At the DFT-PBEsol level, CuMnNiGeO6 [R3, rhombohedral] (remark: not the ground state; doubtful) shows a mixing energy relative to CuNi2GeO6 and CuMn2GeO6 in the R3 structure of -27.66 meV atom⁻¹.